First-principles data

Calculations on BaTiTa2O8 (P-3m1) with r²SCAN yield a hole effective mass (harmonic mean over directions) of 2.651 m0.
With rVV10, we obtain for Hf2ThO3I6 (No. 8) a hole effective mass (harmonic mean over directions) of 0.406 m0, a GH of 17.51 GPa, a modulus of elasticity (Hill average) of 46.73 GPa, a highest Γ-point phonon frequency of the simulation cell of 448.0 cm⁻¹, an enthalpy of mixing ΔH_mix from the R3m end members ThOI2 and HfOI2 of 14.66 meV atom⁻¹ and a Voigt-Reuss-Hill Poisson ratio ν_VRH of 0.334.
Calculations on MgAg2SiTe4 (No. 121) with PBEsol yield a hole effective mass (harmonic mean over directions) of 0.197 m0, a GH of 13.89 GPa, a modulus of elasticity (Hill average) of 37.90 GPa, an elastic stiffness coefficient c11 of 58.92 GPa and an elastic stiffness coefficient c12 of 41.64 GPa.
With HSE06, we obtain for RbVOBr4 (No. 5) (remark: doubtful) a hole effective mass (harmonic mean over directions) of 2.898 m0.
With mTASK, we obtain for GaPTe2Se2 (No. 1) (remark: doubtful) a hole effective mass (harmonic mean over directions) of 0.719 m0.
Calculations on Cd4ZnTe5 (No. 44) with PBEsol yield a hole effective mass (harmonic mean over directions) of 0.158 m0, a GH of 15.62 GPa, a modulus of elasticity (Hill average) of 41.78 GPa, a Voigt-Reuss-Hill Poisson ratio ν_VRH of 0.337 and a longitudinal wave velocity of the polycrystalline aggregate of 3.301 km/s.
With MS1, we obtain for GeSi9 (No. 82) a hole effective mass (harmonic mean over directions) of 0.251 m0.
Calculations on Ba2SiS4 (barium orthothiosilicate) (No. 40) with PBEsol yield a hole effective mass (harmonic mean over directions) of 1.253 m0, a GH of 15.17 GPa, a modulus of elasticity (Hill average) of 39.69 GPa, a Voigt-Reuss-Hill Poisson ratio ν_VRH of 0.308 and a longitudinal wave velocity of the polycrystalline aggregate of 3.830 km/s.
Calculations on LiNa2CuO2 (No. 139) with PBEsol (remark: doubtful) yield a hole effective mass (harmonic mean over directions) of 2.572 m0.
With r²SCAN, we obtain for MgZnSe2 (No. 31) a hole effective mass (harmonic mean over directions) of 0.526 m0.
With LAK, we obtain for HfZrRh2Sb2 (No. 160) a hole effective mass (harmonic mean over directions) of 0.366 m0.
With PBEsol, we obtain for Sc4Te5Se (No. 5) (remark: doubtful: the gap is so narrow that the bands may be inverted) a hole effective mass (harmonic mean over directions) of 0.137 m0.